Calculated properties

formula; case; method; result
Si(CH₃)₄ + HBr → SiBr(CH₃)₃ + CH₄ (gas-phase protonolysis); -; ωB97X-D3(BJ); "length of the reacting Si–C bond in the first reactant 1.88 angstrom; first-reactant Mayer bond order for the Si–C bond that undergoes reaction 1.12; Si partial charge in the first reactant (Hirshfeld scheme) 0.39 e; reacting H-Br bond distance in reactant 2 1.42 angstrom; Mayer's bond order for the reacting hydrogen-bromine bond in the second-listed reactant 0.99"
the reactant complex of the gas-phase reaction Ru(C2H5)Cp(CO)2 + Si(OH)(OSiH3)3 → Ru(C2H5)(OH)(CO)2 + Si(OSiH3)3(cyclo[CHCHCHCHCH]); "singlet; second reactant: a molecular model of a lone silanol; surface modeled: silica"; ωB97X-D3(BJ); "separation of the silicon and carbon atoms between which the reaction forms a bond 4.08 angstrom; MBO(Si–C) for the bond formed during the reaction 0.00"
insertion channel of the gas-phase SiF₂ + SiCl(CH₃)₃ reaction leading to CH₃SiCl(CH₃)SiF₂CH₃; -; ωB97X-D3(BJ); "Si–C distance in the product (broken bond) 3.56 angstrom; MBO of the broken Si–C bond in the product 0.00; Si-Si distance (new bond in the product) 2.33 Å; Si-Si Mayer bond order (new bond in the product) 0.89; new Si–C bond length in the product 1.85 angstrom; Si–C Mayer bond order in the product (new bond) 1.15"
intermediate in the aqueous cleavage of the Si-C bond of Si(OSiH3)(OH)2-CH3 (a cluster model of a low-k organosilicate) by water (helped by NH3); "3 further explicit waters, etchant at 1 mol/L, associative path; at this point: adduct"; B3LYP-D4/C-PCM; r(Si–C_leaving) 1.883 angstrom